First-principles data

Q: What does DFT-LDA give for rutile TiO2 with 1 O replaced by S in a supercell of 16 formula units (stress-free, space group Fmm2, the ideal rutile cell's axes a ≤ b) (remark: not checked against measurements; the rutile cell can't hold a distortion that may lower it)?
A: The a-axis lattice constant is 4.600 Å, the lattice parameter b is 4.600 Å, the c-axis lattice constant is 2.932 Å, the V_f.u. is 31.01 Å³ and the greatest deviation of any interaxial angle from 90° is 1.5 deg.

Q: What does r²SCAN give for NaCl-type ZnO with 16.7% Li and 16.7% In substitution on the cation sublattice (stress-free, one quasi-random Zn32Li8In8O48 cell) (remark: not checked against measurements)?
A: The a-axis lattice constant is 4.317 Å.

Task: estimate the r²SCAN result for h-BN-like Al0.75Sc0.25N with 6.25% Zr and 2.08% compensating vacancies on the cation sublattice, constrained to be planar (clamped to the wurtzite phase's (0001) plane at -3% biaxial strain, one quasi-random Al32Sc12Zr3N48 cell) (remark: not checked against measurements).
Answer: a-axis lattice constant 3.180 Å and c-axis lattice parameter 4.762 Å

Q: What does DFT-LDA give for rock salt GaN with Mg on 8.33% of the cation sites and Ta on 4.17% of the cation sites (stress-free, one quasi-random Ga42Mg4Ta2N48 cell) (remark: not checked against measurements)?
A: The a-axis lattice constant is 4.206 Å.

Task: estimate the DFT-LDA result for layered hexagonal (flat-constrained) Al0.75Sc0.25N anion-doped with O on 6.25% of anion sites and charge-compensated by vacancies on 2.08% of cation sites (clamped to the wurtzite phase's (0001) plane at 0% biaxial strain, one quasi-random Al35Sc12N45O3 cell) (remark: not checked against measurements).
Answer: a-axis lattice constant 3.203 Å and c-axis lattice parameter 4.394 Å

Q: What does GGA-PBEsol give for a perovskite (BaZrO3)_8 cell with 1 Ba missing and Ta occupying 2 of the Zr positions (lowest arrangement found, stress-free, space group R-3m, pseudocubic axes a ≤ b ≤ c) (remark: not checked against measurements)?
A: The a-axis lattice constant is 4.138 Å, the lattice parameter b is 4.138 Å, the c-axis lattice constant is 4.138 Å, the V_f.u. is 70.85 Å³, the mean metal–anion–metal bridging angle between octahedra is 174.8 deg and the greatest deviation of any interaxial angle from 90° is 0.2 deg.

Task: estimate the r²SCAN result for zinc and zirconium co-doped Al0.75Sc0.25N, hexagonal BN-like polymorph with planarity enforced, 4.17% and 4.17% of cation sites respectively (stress-free, one quasi-random Al32Sc12Zr2Zn2N48 cell) (remark: not checked against measurements).
Answer: a-axis lattice constant 3.424 Å and c-axis lattice parameter 4.308 Å

Task: estimate the r²SCAN+rVV10 result for layered hexagonal (held flat) GaN with Li on 4.17% of the cation sites and Hf on 8.33% of the cation sites (stress-free, one quasi-random Ga42Hf4Li2N48 cell) (remark: not checked against measurements).
Answer: a-axis lattice constant 3.344 Å and c-axis lattice parameter 4.669 Å

Q: What does DFT-LDA give for polar orthorhombic (Pca21) Hf0.5Zr0.5O2 with La on 6.25% of the cation sites, Gd on 6.25% of the cation sites and compensating vacancies on 3.12% of the O sites (stress-free, one quasi-random Hf14Zr14La2Gd2O62 cell) (remark: not checked against measurements)?
A: The a-axis lattice constant is 5.219 Å, the lattice constant b is 5.056 Å and the c-axis lattice parameter is 5.105 Å.

Q: What does GGA-PBEsol give for NaCl-type GaN with 16.7% Be and 16.7% Hf substitution on the cation sublattice (stress-free, one quasi-random Ga32Be8Hf8N48 cell) (remark: not checked against measurements)?
A: The a-axis lattice constant is 4.280 Å.

Task: estimate the DFT-LDA result for rock salt AlN with Zn on 4.17% of the cation sites and Sn on 4.17% of the cation sites (stress-free, one quasi-random Al44Zn2Sn2N48 cell) (remark: not checked against measurements).
Answer: a-axis lattice constant 4.052 Å

Task: estimate the GGA-PBEsol result for rocksalt MgO with 2 substitutional Al_Mg and 1 V_Mg per 16 f.u. (lowest arrangement found, stress-free, space group I4/mmm, pseudocubic axes a ≤ b ≤ c) (remark: not checked against measurements).
Answer: a-axis lattice constant 4.177 Å, lattice parameter b 4.181 Å, c-axis lattice constant 4.181 Å and V_f.u. 18.25 Å³